Computed values

Calculations on AlMe3 adsorbed on fluorinated monoclinic HfO2(-111), with 18.3 F per nm² (intact molecule, surface coverage 0.76 nm^-2) with ωB97M-V//r²SCAN+rVV10 (remark: not checked against measurements; partly dissociated, with a bond stretched by over 18%; the surface is metastable, as it has a lower form; at best metastable, as a reacted form is lower in r2SCAN+rVV10; a bond of the surface opens) yield an adsorption energy (against half a free Al2Me6 molecule) of -0.50 eV.
Calculations on AlCl3/a-SiO2 (dried surface, strained exposed Si, 1.4 free OH nm⁻²) (intact molecule, surface coverage 0.69 nm^-2) with r²SCAN+rVV10 (remark: this method missed its lab check; one small patch, and a learned potential made the glass; the surface is metastable, as it has a lower form; at best metastable, as a reacted form is lower in r2SCAN+rVV10) yield an adsorption energy (against half a free Al2Cl6 molecule) of -0.88 eV.